Computed values

Ba substituting for K in K2TaNbO6 [Imm2] (1 in 8) was studied in hybrid DFT (HSE06), where its calculated width of the largest electronic gap close to EF equals 3.221 eV and its calculated HOMO-LUMO gap equals 0.000 eV. In experiments on undoped KTa0.5Nb0.5O3 (alloy), the band gap is 3.6 eV.
Within hybrid DFT (HSE06), Mn substituting for Ag in AgAlSiSe4 [I-4] (1 in 5) is found to have a calculated width of the largest electronic gap close to EF of 2.407 eV, a calculated HOMO-LUMO gap of 0.268 eV, a total spin moment per cell of 4 μ_B and a maximum site-projected spin moment of 4.110 μ_B.
Within hybrid DFT (HSE06), In3GaP2As2 [R3m] is found to have a calculated width of the largest electronic gap close to EF of 0.675 eV and a calculated HOMO-LUMO gap of 0.675 eV.
Al4As3Sb [I212121] was studied in hybrid DFT (HSE06), where its calculated width of the largest electronic gap close to EF equals 1.924 eV and its calculated HOMO-LUMO gap equals 1.924 eV.
Within r²SCAN+D3(BJ), Cl substituting for Se (3-fold site) in LaCuSe2 [P21/c] (1 in 16) is found to have a calculated width of the largest electronic gap close to EF of 1.100 eV and a calculated HOMO-LUMO gap of 0.000 eV.
Within DFT-LDA, a two-dimensional (2D) nanosheet of gallium aluminum selenide (GaAlSe3) is found to have a calculated width of the largest electronic gap close to EF of 1.969 eV and a calculated HOMO-LUMO gap of 1.969 eV.
Substitutional strontium on the cesium site (Sr_Cs) in cesium gold hydride (CsAuH3) [I4/mmm] (1 out of 6) was studied in DFT (PBEsol), where its calculated width of the largest electronic gap close to EF equals 1.239 eV and its calculated HOMO-LUMO gap equals 0.000 eV.
Substitutional mercury on the zinc site (Hg_Zn) (site 3 of 3) in calcium zinc oxide (CaZn7O8) [P3m1] (doped with 14.3% mercury) was studied in DD-r²SCANH, where its calculated width of the largest electronic gap close to EF equals 2.511 eV and its calculated HOMO-LUMO gap equals 2.511 eV.
Within DFT (r2SCAN), B substituting for C (site 6 of 8) in TiSi7C8 [Cm] (1 in 16) is found to have a calculated width of the largest electronic gap close to EF of 0.743 eV and a calculated HOMO-LUMO gap of 0.743 eV.
Within HLE17, francium rubidium silver antimonide (FrRb2Ag3Sb2) [R-3m] is found to have a calculated width of the largest electronic gap close to EF of 1.829 eV and a calculated HOMO-LUMO gap of 1.829 eV.
Within hybrid DFT (HSE06), substitutional indium on the zinc site (In_Zn) in cesium manganese zinc fluoride (Cs2MnZnF6) [Fm-3m] (1 out of 4) is found to have a calculated width of the largest electronic gap close to EF of 1.696 eV, a calculated HOMO-LUMO gap of 1.338 eV, a total spin moment per cell of 19 μ_B and a maximum site-projected spin moment of 4.651 μ_B.
Within MN12-SX, Mg2Cd3SSe4 [Cm] is found to have a calculated width of the largest electronic gap close to EF of 1.996 eV and a calculated HOMO-LUMO gap of 1.996 eV.
Substitutional arsenic on the nitrogen site (As_N) in La4NS3Cl3 [P63mc] (1 out of 4) was studied in DD-PBE0, where its calculated width of the largest electronic gap close to EF equals 3.398 eV and its calculated HOMO-LUMO gap equals 3.398 eV.
Substitutional copper on the gallium site (Cu_Ga) in zinc-blende gallium arsenide [F-43m] (1 out of 16) was studied in DFT (r2SCAN) (remark: doubtful: the moment doesn't fit the electron count, so bands are partly filled on this k-mesh), where its calculated width of the largest electronic gap close to EF equals 0.793 eV and its calculated HOMO-LUMO gap equals 0.000 eV. In the lab, undoped GaAs (sphalerite, F-43m) shows a band gap of 1.42 eV (298 K).
Substitutional zirconium on the antimony site (Zr_Sb) (next to 6 Se) in Sb2Se2Te [R3m] (1 out of 14) was studied in hybrid DFT (HSE06), where its calculated width of the largest electronic gap close to EF equals 0.750 eV and its calculated HOMO-LUMO gap equals 0.000 eV.
Within hybrid DFT (HSE06), InSbF6 [C2/m] is found to have a calculated width of the largest electronic gap close to EF of 4.130 eV and a calculated HOMO-LUMO gap of 4.130 eV.
Within r²SCAN+D3(BJ), magnesium cadmium zinc oxide (Mg2CdZn4O7) [R3m] is found to have a calculated width of the largest electronic gap close to EF of 0.967 eV and a calculated HOMO-LUMO gap of 0.967 eV.
Within DSH, paratellurite (tellurium dioxide) is found to have a calculated width of the largest electronic gap close to EF of 4.844 eV and a calculated HOMO-LUMO gap of 4.844 eV. In the lab, it shows an optical gap of 3.75 eV (α).
Within HISS, substitutional sulfur on the bromine site (S_Br) in Ba2CN2Br2 [C2/m] (1 out of 8) is found to have a calculated width of the largest electronic gap close to EF of 3.309 eV, a calculated HOMO-LUMO gap of 2.133 eV, a total spin moment per cell of 1 μ_B and a maximum site-projected spin moment of 0.848 μ_B.
orthorhombic cordierite Mg2Al4Si5O18 was studied in HSE12, where its calculated width of the largest electronic gap close to EF equals 7.248 eV and its calculated HOMO-LUMO gap equals 7.248 eV.
tetragonal sodium alanate was studied in DD-RSH-CAM, where its calculated width of the largest electronic gap close to EF equals 7.342 eV and its calculated HOMO-LUMO gap equals 7.342 eV.
Within DFT-LDA, substitutional phosphorus on the nitrogen site (P_N) (site 1 of 4) in scandium indium aluminum nitride (ScIn3Al4N8) [C2] (1 out of 16) is found to have a calculated width of the largest electronic gap close to EF of 1.068 eV and a calculated HOMO-LUMO gap of 1.068 eV.
Within TM, a two-dimensional (2D) nanosheet of LiH2N is found to have a calculated width of the largest electronic gap close to EF of 1.398 eV and a calculated HOMO-LUMO gap of 1.398 eV.
Within DFT (r2SCAN), a neutral vacancy on the nitrogen sublattice (V_N) in silver nitrate [R-3c] (30 atoms/cell) (remark: doubtful) is found to have a calculated width of the largest electronic gap close to EF of 1.000 eV.